First-principles data

compound & space group & case & theory & remark & result \\
\hline
TaCoSi & F-43m & - & r²SCAN+rVV10 & - & volume per atom 14.5 Å^3/atom \\
ZnBa3As2O & P4/mmm & - & SevenNet-l3i5 (machine-learned potential) & - & formation energy from the elements -1.28 eV per atom \\
LiBSe2 & I-42d & - & PBEsol & - & calculated bandgap 1.83 eV \\
ordered Sc2BiSe0.5S0.5 & I-4m2 & - & HSE06 & - & formation energy from the elements -1.28 eV per atom \\
C10H6B2F4N4 & C2/m & at 4 GPa & r²SCAN+D3(BJ) & - & frequency of the lowest Γ-point optical mode (negative values denote imaginary frequencies) 98.20 cm^-1 \\
TiFe4Ir & F-43m & spins tetrahedral & PBEsol & - & mean nearest-neighbour distance 2.458 Å \\
TaCo3 & I4/mmm & - & PET-OMat-S (machine-learned potential) & - & formation energy from the elements -0.20 eV per atom \\
KPH & P1 & - & GW (G₀W₀@r²SCAN) & - & calculated minimum direct energy gap 3.768 eV \\
ordered PbS0.2Te0.8 & R-3m & (11-20)-plane biaxial strain: +2.25% & PET-OMat-S (machine-learned potential) & - & strain energy per atom 6.609 meV per atom; average in-plane normal stress (+ tensile, − compressive) 1.321 GPa \\
MgFe2MnN & P4/mmm & (001)-plane biaxial strain: +2%, cell clamped out of plane & SOGGA & - & magnetic moment per atom 0.86 μB/atom \\
Ta3Ti2Si4 & P2_1/c & - & PET-OMat-S (machine-learned potential) & without LO-TO splitting & ω_max(Γ) 458 cm^-1 \\
Co3VB2 & P6/mmm & - & PBEsol & - & formation energy from the elements -0.29 eV per atom \\
murdochite-type MnMg6O8 & - & +0.5% [001] uniaxial strain & PBEsol & doubtful: the differences between the cells may be largely numerical noise or rounding & mL (most magnetic element) -0.016 Bohr magnetons \\
C8H10N2O6 & P1 & - & PBEsol+D3(BJ) & - & calculated minimum direct energy gap 2.780 eV \\
Li7Rh & Fm-3m & [001], [110] shear strain component = +2.25% & HSE12s & - & calculated bandgap 0.00 eV \\
NbLi7O6 & R3 & - & PBEsol & - & volume per atom 9.2 Å^3/atom \\
RuFeSrO6 & P-31m & - & PBEsol & doubtful: the run may have ended in a false, metastable or unconverged electronic or spin state & magnetic moment per atom 0.31 μB/atom \\
ordered Ge0.5Sn0.5S0.5Te0.5 & R3m & [11-20], [0001] shear strain component = +5.4% & HSE06 & - & calculated minimum direct energy gap 0.506 eV; strain energy per atom 6.673 meV per atom; shear stress 1.648 GPa \\
AgNCO & Cmcm & at 2 GPa & rev-vdW-DF2 & - & calculated minimum direct energy gap 1.937 eV \\
ordered In0.5Ga0.5P0.5Sb0.5 & P222_1 & (001)-plane biaxial strain: +3%, cell clamped out of plane & SG4 & - & strain energy per atom 17.92 meV per atom; average in-plane normal stress (+ tensile, − compressive) 3.432 GPa \\
TiW3Zr2C6 & P4mm & - & PBEsol & - & mean density of states in a window of roughly ±0.4 eV centred on EF 0.379 states/eV per atom \\
cadmium hexafluorozirconate & R-3 & - & PBEsol & - & volume per atom 18.6 Å^3/atom \\
BiAu2AgBa4 & R3m & R3m ordered phase, 50% dissimilar pairs & HSE06 & - & calculated bandgap 0.00 eV \\
In2NiCu3Au2 & Amm2 & - & r²SCAN+rVV10 & - & mean density of states in a window of roughly ±0.2 eV centred on EF 0.349 states/eV per atom \\